{"compound": "orthorhombic ordered Ge₀.₅Si₀.₅O₂(010) surface", "space_group": "Cmmm", "system": "9.2 Å film", "method": "evGW0@r2SCAN", "theoretical smallest direct gap [eV]": 5.904}
{"compound": "monoclinic Sr₂ZnNBi(010) surface", "space_group": "P2₁/m", "system": "8.4 Å film", "method": "HISS", "theoretical smallest direct gap [eV]": 1.348}